Simulation summary

Sn2Ni3Cu2 (Cm), +4.5% shear strain between [100] and [010] | HSE06 | computed electronic band gap 0.00 eV
TaPt7 (Fm-3m), on the lattice of TaIr7 | PBEsol | mean density of states in a window of roughly ±0.2 eV centred on EF 0.886 states/eV per atom